| crystal | space group | case | theory | remark | formation energy [eV/atom] |
|---|---|---|---|---|---|
| VB2F8 | C2/m | - | OFR2 | doubtful: it includes the strain energy of another functional's geometry | -2.67 |
| Co2Cu3Ni3 intermetallic | Pm, #6 | - | HSE06 hybrid DFT | doubtful: it includes the strain energy of another functional's geometry | 0.01 |
| Y5AgIn4 | P4/mmm | - | TPSS | doubtful: it includes the strain energy of another functional's geometry | -0.50 |
| titanium silicide (Ti2Si) | I4/mcm, #140 | - | r2SCAN meta-GGA | - | -0.72 |
| WPt7 | I4/mmm | - | DFT (PBEsol) | - | -0.16 |
| strontium vanadium niobium oxide (Sr2VNbO6) | C2/m, #12 | moments aligned ferromagnetically | vdW-DF | doubtful | -3.14 |
| C14H14N4S6 | P-1 | - | r²SCAN+D3(BJ)-ATM | - | -0.04 |
| Fe6Co2PdNi | P4mm | - | mBEEF | doubtful: it includes the strain energy of another functional's geometry | -0.15 |
| CsSbTe2 | R3m, #160 | - | r2SCAN meta-GGA | - | -0.61 |
| HfCoGa5 intermetallic | P4/mmm, #123 | - | r2SCAN meta-GGA | - | -0.35 |
| lithium zinc gallium oxide (LiZn2GaO4) | I-42m, #121 | - | r2SCAN meta-GGA | - | -1.94 |
| PtAgCuAl intermetallic | Pmmm, #47 | - | SCAN | doubtful: it includes the strain energy of another functional's geometry | -0.46 |
| Sr2SiTeSe3 | P21/m, #11 | - | PET-MAD-S 1.6 (machine-learned potential) | - | -1.52 |
| gold indium antimonide (Au2InSb) | P4/mmm, #123 | - | RPA@r²SCAN | - | -0.06 |
| ScMnC2 | P4/nmm | - | DFT (PBEsol) | - | -0.33 |
| cesium ruthenium oxide (Cs4RuO4) | C2/m, #12 | - | DFT (PBEsol) | - | -1.27 |